Crystal; Space group; System; experiment; Method; Remark; Result
Fe6MnCo2; R-3; -; -; DFT-LDA; doubtful: it includes the strain energy of another functional's geometry; heat of formation 0.08 eV atom⁻¹
TiNb2(001) surface; I4/mmm, No. 139; 9.6 Å thick layer; -; r2SCAN meta-GGA; -; electronic density of states near the Fermi level (within about 0.2 eV) 1.047 states/eV per atom
MAX-phase Zr2InN; -; -; a = 3.27, c = 14.83 Å (MAX phase); r2SCAN meta-GGA; -; "a-axis length 3.292 Å; length of lattice vector c 14.90 Å"
MnIr2Ni6(001) surface; P-1, No. 2; 16.2 Å thick layer; -; r2SCAN meta-GGA; not the ground state; calculated bandgap energy 0.00 eV
Mn2Ge; P63/mmc; -; -; PBEsol+DMFT; -; "maximum PM-phase persistent d-shell moment 3.255 μB; largest instantaneous d-shell moment m_inst 3.473 μB"
BaCa3Pt6Cu2; R3m, No. 160; -; -; SevenNet-0 (machine-learned potential); -; compression modulus 115 GPa
Li4NbFe3O12; P2, No. 3; iron-site ruthenium (site 2 of 3), 1 out of 6; -; DFT (PBEsol); "not the ground state; doubtful"; "total spin moment per cell 12 μB; maximum local spin moment 2.111 μB"
ZrPdSn; Pnma; (001) surface, 11.8 Å film; -; DFT (PBEsol); -; work function 4.69 eV